Crystal  Theory  Remark  Result  experimental value
monolayer GaS on ZrSiSe  r2SCAN+rVV10 with HSE06 band edges  this method failed a lab check: a barrier's change between two contacts, against spectra  n-type SBH 1.345 eV; p-type SBH 1.93 eV  -
amorphous SiO2/InGaSb2 gate stack  r2SCAN with hybrid band edges  a learned potential made the glass; this method failed its lab check  conduction band discontinuity (insulator relative to the semiconductor) 4.478 eV; valence band discontinuity (hole barrier) 5.232 eV  -
Cu on GaSb(110)  r2SCAN with HSE06 band edges  this method failed a lab check: a barrier's change between two contacts on one III–V crystal; this method failed a lab check: a barrier's change between two nitrides or other such compounds on Si or Ge  n-type SBH 0.35 eV; p-type SBH 0.19 eV  Cu on GaSb: Schottky barrier for electrons 0.47 eV (300 K, n-type, highest reported value)
Lu5Si3 on Si(100), with As segregated at the interface  r2SCAN with HSE06 band edges  this method failed its lab check  n-type SBH 0.24 eV; p-type SBH 0.88 eV  -